Calculated properties

Calculations on the gas-phase dissociative ionization e⁻ + SnCl4 → SnCl3 + Cl⁺ + 2 e⁻ with ωB97M-V//ωB97X-D3(BJ) (remark: not checked against measurements) yield a thermochemical reaction threshold ΔE(0 K) of 16.54 eV. With HISS, we obtain for interstitial oxygen in amorphous InGaZnO4 quenched at 3 K/ps (at a site where it rests at charge 0 as a peroxide ion, with O bonded to Ga at 1.89 Å, In at 2.19 Å, and O bonded to Zn at 1.96 Å, In at 2.25 Å, Ga at 2.33 Å) (remark: a learned potential made the glass; not checked against measurements, and a related check on crystals missed; a single hole may be bound too weakly; one site in one model) a transition level ε(0/−) measured down from the CBM of 1.26 eV, a transition level ε(−/2−) measured down from the CBM of 1.98 eV, a transition level ε(0/−) measured from the VBM of 2.30 eV and a transition level ε(−/2−) measured from the VBM of 1.58 eV. With r²SCAN+rVV10, we obtain for the etch step *ReCl4 + *Cl → ReCl5(g) (the Re is an adatom, and takes Cl from the terrace) on Re(0001) with 5.7×10¹⁴ cm⁻² Cl adsorbed on the terrace (1.05 nm² slab cell) (remark: not checked against measurements; the open-shell product is less sure; the saddle may be that of another motion) an overall activation barrier including product desorption (maximum energy increase from any state to a subsequent one) of 4.62 eV. With r²SCAN on r²SCAN+rVV10 geometries, we obtain for the reaction Si-N + HF → Si-F + H-N of one molecule with one Si-N bond in Si2N2O (amorphous) (single bond of length 1.73 Å chosen for a low saddle-point energy, nearest neighbours 3 O and 1 N for the attacked Si and 3 Si for the leaving N, angles to the bond at the latter 116° and 123°) (remark: the same calculation in r2SCAN+rVV10 missed its lab check on reaction energies; a learned potential made the glass; the attacked bond doesn't fully break) a Δ_rE relative to the infinitely separated molecule and glass, negative if exoergic of -0.32 eV. Calculations on one triplet O2 molecule in SiO2 (amorphous) (most stable location in one simulation box, center-to-nearest-atom distance in undisturbed glass: 3.03 Å, shortest O···O contact: 3.00 Å) with rev-vdW-DF2 on r²SCAN+rVV10 geometries (remark: not checked against measurements; a learned potential made the glass; the search can miss sites where the gas takes an electron or reacts) yield a solution energy (relative to the free gas, negative if bound) of -0.22 eV. With optB88-vdW//r²SCAN+rVV10, we obtain for the reaction TaCl5 → TaCl4* + Cl* at a full inhibitor layer of butanethiol (bound by BuSH → C4H9S* + ½ H2; 5.9 per nm²) on Mo (110), bare (in-plane cell area 1.54 nm²) (remark: not checked against measurements; its electronic state is in doubt; the inhibitors move aside, over an unknown barrier; the top may be a constrained point on the way into the layer) a transition-state level, with the zero of energy at the separated reactants of 2.51 eV. With LDA, we obtain for polar o-ZrO2 co-doped on the cation sublattice with Ga (3.12%) and Ta (3.12%) (0 GPa, one Zr30GaTaO64 quasirandom supercell, spatially uniform +P to −P switching, tetragonal pathway) (remark: not checked against measurements) a switching barrier E_b of 28.5 meV per formula unit, an energy of the polarization-reversed state with respect to the starting state, for a fixed dopant arrangement of 0.4 meV per formula unit and a P_s = ΔP/2 along the c axis of 54.5 μC/cm². With DD-r²SCAN, we obtain for interstitial H in wurtzite AlN in P63mc (net spin 1 μB at charge 0 and 0 μB at charge -1) (remark: one charge is never the lowest (negative U); such barriers missed their lab check, and real ones can be far lower) an E_b,n (classical, CC diagram, q = 0 before capture) of 0.85 eV, a Marcus barrier for conduction-band electron capture by the 0 charge state of 0.99 eV, a classical thermal barrier for hole capture from the 1D configuration-coordinate model, starting charge state -1 of 0.89 eV and an activation barrier for capture of a hole at charge -1, Marcus model of 0.38 eV. With harmonic transition-state theory on rev-vdW-DF2, we obtain for the formation of RhCl(PF3)* and PF3* from RhCl(PF3)2* on rhodium (111) precovered with NH at an areal density of 3.8 × 10¹⁴ cm⁻² (slab cell with a surface area of 1.57 nm²) (remark: this method missed its lab check on clean surfaces' barriers; may be too fast, as any rise to the separated fragments isn't counted) a decadic logarithm of the reactive sticking coefficient at 300 °C in the absence of blocking by the layer of 0.0. Calculations on an adlayer of atomic Al on Ru(10-15) (1.35 nm² cell) with rev-vdW-DF2 yield a work function at an adsorbate density of 11.8 nm⁻² of 4.49 eV, an adsorbate Bader charge, averaged over the adlayer, at 11.8 adsorbates/nm² of 0.93 e, a work function at an adsorbate density of 14.8 nm⁻² of 4.53 eV, an adsorbate Bader charge, averaged over the adlayer, at 14.8 adsorbates/nm² of 0.87 e, a work function at an adsorbate density of 17.7 nm⁻² of 4.53 eV and an adsorbate Bader charge, averaged over the adlayer, at 17.7 adsorbates/nm² of 0.75 e. With ωB97M-V//ωB97X-D3(BJ), we obtain for the gas-phase dissociative ionization e⁻ + Ru(acac)(CO) → Ru(acac) + CO⁺ + 2 e⁻ (acac: acetylacetonato) (remark: not checked against measurements; a ground state's spin is unsure) a thermochemical reaction threshold ΔE(0 K) of 16.46 eV. With ωB97X-D3(BJ), we obtain for the reactant complex of the gas-phase protolysis RhCl(CO)2 + CH3OH → Rh(CH3O)(CO)2 + HCl (singlet) a r_Rh–Cl (bond cleaved in the reaction) of 2.32 Å, a Mayer bond index of the Rh-Cl bond that the reaction cleaves of 0.70, a r_H–O (bond cleaved in the reaction) of 0.98 Å, a Mayer bond index of the H-O bond that the reaction cleaves of 0.90, a separation of the rhodium and oxygen atoms between which the reaction forms a bond of 2.14 Å and a Mayer bond index of the Rh-O bond that the reaction creates of 0.32. Calculations on a shorted capacitor of wurtzite AlN (0001) between Rh(001) electrodes (8 cation planes thick, fcc Rh strained to fit the film, abrupt single-domain model, planes counted from the interface that the polarization points away from) with r²SCAN+rVV10 (remark: not checked against measurements) yield an avg. cation Bader charge, cation plane no. 7 of 2.39 e and an avg. cation Bader charge, cation plane no. 8 of 2.29 e. Calculations on an O atom (in ClMoO2; bonded to Mo, and to Sn of the surface) of the adsorbed product of the step MoO2Cl2 → MoO2Cl* + Cl* on pristine (110) facet of rutile-type SnO2 (surface coverage 0.78 nm⁻²) with r²SCAN ΔSCF on r²SCAN+rVV10 geometries (remark: its lab check passed, but had no case like this; the product may have lower forms; less sure, as electrons probably drifted into a level that the hole pulls down) yield an O 1s core ionization energy (relative to the vacuum level of the surface with no adsorbate, calibrated using one experimental peak) of 537.18 eV, a XPS chemical shift of O 1s from the substrate component of 0.24 eV and an O 1s XPS shift due to final-state effects, measured from the substrate's own peak of -0.37 eV. With HSE06 on r²SCAN geometries, we obtain for a Ga atom (bonded to 4 O at 1.81 to 1.90 Å) in amorphous oxide with a metal composition of In:Ga:Zn = 4:1:1 (quenched structure 3, no defects) (remark: such values missed their lab check; a learned potential made the glass) a ⁷¹Ga C_Q of -16.7 MHz. With HSE06 ΔSCF, we obtain for an Al atom (bonded to 4 O at 1.73 to 1.84 Å; 3.1 Å from the defect's centre; 2.9 Å into the amorphous Al2O3 from the interface) at interstitial H (charge -1; 2.2 Å into the amorphous Al2O3 from the interface) in a stack of amorphous Al2O3 on amorphous SiO2 (remark: atoms' shifts narrowly missed their lab check; one small model of the interface; includes a wider rearrangement of the stack; the frozen core made Al's shifts 12% off in test molecules) a ΔBE (Al 2p, same atom, with defect minus without) of 0.22 eV. Calculations on the aqueous cleavage of the Si-N bond of Si(CH3)(NH2)2-NHSiH3 (a cluster model of SiCN) by water (helped by H3PO4) (3 further explicit waters, etchant at 1 mol/L, associative path) with ωB97M-V/SMD//B3LYP-D4 (remark: this method missed its lab check; probably overstates the barrier, as another protonated group would leave first; ωB97M-V's Si-N barriers are far below those from measured etch rates) yield a gas-phase electronic contribution to the activation free energy at 25 °C of 86.3 kJ/mol, an implicit solvation term in ΔG‡ (25 °C) of -37.5 kJ/mol, a ΔZPE term of the free-energy barrier ΔG‡ at 25 °C of -7.9 kJ/mol, a thermal enthalpy correction to ΔG‡ (excluding ZPE) at 25 °C of -3.4 kJ/mol and an entropy term (-TΔS) of the free energy barrier at 25 °C of 7.4 kJ/mol. Calculations on cluster of 3 W atoms on Si(111) terminated by a single H on each top Si atom (most stable isomer identified, with any surface reaction) with GGA-PBEsol (remark: the same calculation in r2SCAN+rVV10 missed its lab check; it reacts with the surface, and a lower structure may well be missing) yield an energy gain per atom on clustering of isolated adatoms (positive if clustering is favourable) of 0.41 eV, an E_form per atom (vs. bulk metal) of 2.64 eV and a mean adsorption energy per atom relative to free atoms (positive = exothermic) of 6.51 eV. Calculations on a free-standing wurtzite (P6_3mc) GaN(0001) slab with 4 cation layers (2×2 cell, with 1 × (N³⁻ added on the positive face and N³⁻ taken off on the negative face) per 35 Å² cell) with r²SCAN+rVV10 (remark: not checked against measurements) yield an ECN of cation layer 1 from the P+ surface of 3.7, an ECN of cation layer 2 from the P+ surface of 3.9, an ECN of cation layer 3 from the P+ surface of 4.0 and an ECN of cation layer 4 from the P+ surface of 3.1. With RPBE on r²SCAN geometries, we obtain for interstitial Au in amorphous W2C (largest-void insertion with ionic relaxation, mean of the per-site values) (remark: not checked against measurements; a learned potential made the glass; the glass settled further at some sites) an E_sol (ref. bulk Au) of 2.16 eV. With a collision-limit estimate on ωB97M(2)//PBE0-D3(BJ), we obtain for the gas-phase reaction [Ba(OtBu)2]2 → 2 Ba(OtBu)2 (remark: not checked against measurements) a maximum possible log10 k∞ at 200 °C, k∞ in s⁻¹ of -2.8, a maximum possible log10 k∞ at 300 °C, k∞ in s⁻¹ of 1.6 and a maximum possible log10 k∞ at 400 °C, k∞ in s⁻¹ of 4.7. With PBE0-D3(BJ)//ωB97X-D3(BJ), we obtain for the vapor-phase conversion of TaI5 and AlCl3 into TaClI4 and AlCl2I by exchange of ligands (remark: not checked against measurements) a reaction enthalpy ΔH_r (298 K) of -3.8 kJ/mol. With HSE06 ΔSCF on r²SCAN geometries, we obtain for N incorporated on the O sublattice in MgO (charge -1, atom: Mg with 1 N at 2.05 Å and 5 O at 2.14 to 2.15 Å, 2.1 Å from the defect) (remark: such values missed their lab check, which had only other elements; the frozen core may make Mg's shifts 10 to 20% too large) a Mg 2p binding energy shift with respect to the pristine bulk of -1.02 eV. With r²SCAN-D4//ωB97X-D3(BJ), we obtain for dissociative electron attachment to gas-phase RuHCl yielding RuH⁻ + Cl (remark: not checked against measurements; a ground state's spin is unsure) a thermochemical reaction threshold ΔE(0 K) of 2.92 eV. With TASK, we obtain for an O vacancy near the interface of amorphous HfO2 on amorphous In3GaZn2O8 (1.2 Å into the amorphous In3GaZn2O8 from interface 1) (remark: one site in one model; a metastable level in HSE06; the glass itself may hold the carrier; the same calculation in HSE06 missed its lab check) a +1/0 trap level above the valence band edge of amorphous In3GaZn2O8 of 0.93 eV. Calculations on an interstitial metal atom, Sr, in organosilicate low-k dielectric (SiCOH) with [CH3]/[Si] = 2/3 (+1 charge state, Fermi level at the middle of the gap, averaged over supercells using the most stable site in each) with PBEsol on r²SCAN geometries (remark: not checked against measurements; the glass is a bond-switching model) yield an E_sol (ref. bulk Sr) of -0.26 eV and a dissolution energy with respect to a free Sr atom of -2.07 eV. Calculations on a Zn atom (bonded to 4 O at 1.92 to 2.09 Å) in amorphous In-Zn mixed oxide with a molar In-to-Zn ratio of 1:5 (quenched structure 2, no defects) with HSE06 on r²SCAN geometries (remark: such values missed their lab check; a learned potential made the glass) yield a ⁶⁷Zn NQCC (C_Q) of 27.8 MHz. Calculations on Ag on Si's site in 4H-SiC in P63mc (on the hexagonal site of Si, net spin 3 μB at charge 0 and 2 μB at charge -1) with HISS (remark: the spin is unsure; such barriers missed their lab check, and real ones can be far lower) yield a Marcus barrier for conduction-band electron capture by the 0 charge state of 2.19 eV, a classical thermal barrier for hole capture from the 1D configuration-coordinate model, starting charge state -1 of 2.24 eV and an activation barrier for capture of a hole at charge -1, Marcus model of 1.93 eV. Calculations on the reaction Si-H + NH3 → Si-NH2 + H2 of one molecule with one Si-H bond in hydrogenated amorphous silicon carbon nitride (SiCN:H) with 21 at.% H (model composition Si46N32C26H28) (at one 1.47 Å bond picked as typical, with the attacked Si bonded to 1 H, 2 N and 1 C, and the leaving H to 1 Si, with the molecule beside it, before it reacts) with r²SCAN+rVV10 (remark: the glass is a bond-switching model) yield a r(Si_attacked–H_leaving) of 1.45 Å, a distance of the molecule's nitrogen atom from the attacked silicon atom of 3.20 Å, a N(molecule)–H(transferred) distance of 1.01 Å and a d(H_leaving–H_transferred) of 1.66 Å. With r²SCAN+rVV10, we obtain for the reaction Cu* + Hhfac(g) → Cu(hfac)* + H* (on O) at a top Cu atom (originally bonded to 3 O) on bare CuO(111) (1.39 nm² cell) (remark: not checked against measurements; r2SCAN+rVV10 distorts this crystal's cell) an energy change on ligand uptake of -2.42 eV. With rev-vdW-DF2, we obtain for the reaction NH* → H* + N* on Co/Si-terminated CoSi(100) a nitrogen-hydrogen distance in the activated complex (bond being broken) of 1.54 Å, a magnitude of the imaginary vibrational wavenumber at the saddle point, slab kept rigid of 1056 cm^-1, a net Bader charge of the adsorbate at the transition state of -1.68 e and a ZPE difference between transition state and initial state of -0.17 eV. Calculations on a Zn-vacancy complex in hcp Co (in the energetically most favorable arrangement on its migration route) with GGA-PBEsol yield a local magnetic moment on the solute atom of -0.1 Bohr magnetons and a total magnetization change on defect formation of -3.6 Bohr magnetons.